Simulation summary

tetragonal Tc(CO)<sub>3</sub>(OH)·H<sub>2</sub>O (I-4) by r2SCAN+rVV10 => atomic volume 11.9 Å³/atom